Calculated properties

r²SCAN gives tetragonal Cu2AuBiSe4 (I-42m, tetragonal) (remark: doubtful: the cell and its end members may not have kept one structure) an energy relative to the composition-weighted average of Cu3BiSe4 and Au3BiSe4 in their I-42m forms of 6.781 meV/atom.